Computed values

Calculations on Al3Sc3N2O6 (space group No. 12) with r2SCAN+D3(BJ)-ATM yield a volume of 10.7 Å³/atom.
With r2SCAN, we obtain for Ga2STe2 (space group Imm2) an energy of formation of -0.52 eV/atom.